According to r2SCAN+rVV10, cubic Ag8B3C [No. 221] (remark: doubtful: it includes the strain energy of another functional's geometry) has an enthalpy of mixing ΔH_mix from the Fm-3m end members Ag2B and Ag2C of -4.533 meV/atom.